Calculated properties

Q: What does MACE-MPA-0 (machine-learned potential) give for tetragonal MnCoPtNi9 (#99)?
A: The E_f is -0.05 eV per atom.

Q: What does r²SCAN give for MoB2 (P63/mmc)?
A: The E_f is -0.34 eV per atom.
In experiments on MoB2 (hexagonal, P6/mmm), the formation enthalpy is -96.3 kJ/mol (298 K).

Q: What does r²SCAN give for tetragonal Ba2PbSnO6 (#123) (remark: doubtful: it includes the strain energy of another functional's geometry)?
A: The E_f is -2.19 eV per atom.

Task: estimate the PBEsol result for monoclinic Ba2LaNbO6 (#12).
Answer: E_f -3.12 eV per atom